DFT results

| formula | space group | case | functional | remark | net magnetization [μB/atom] |
|---|---|---|---|---|---|
| Cr2NbTe6 | P-31m, No. 162 | - | DFT-LDA | not the ground state | 0.45 |
| strontium iron niobate (Sr2FeNbO6) | C2/m, No. 12 | under uniaxial strain of +1.2% in the [010] direction | MS-PBEl | not the ground state | 0.10 |
| Mn2Ni9Sb | P4/mmm | - | GGA-PBEsol | - | 0.82 |
| Ti5Co4Al | P4/mmm, No. 123 | - | optB86b-vdW | - | 0.22 |
| Pt7Ni5 | Pmm2 | +2% biaxial strain in the (010) plane, other dimensions held | GGA-PBEsol | - | 0.46 |
| LiMnBiO | Pmma, No. 51 | - | r²SCAN | - | 0.00 |
| ZrRuCoGa | P4/nmm, No. 129 | - | OFR2 | - | 0.05 |
| CoAg2CuSn2 | Immm, No. 71 | - | r²SCAN | not the ground state | 0.20 |
| Ba2SrRuS6 | I4/m | at 4.5 GPa | r²SCAN | - | 0.00 |
| chromium titanium aluminium carbide (TiCr2AlC2) | P63/mmc, No. 194 | under 10 GPa | GGA-PBEsol | - | 0.06 |
| V2Sn3Se10 | P-3m1, No. 164 | under 4 GPa | rVV10 | - | 0.16 |
| Pd2Co3In3 | P-62m, No. 189 | - | GGA-PBEsol | - | 0.50 |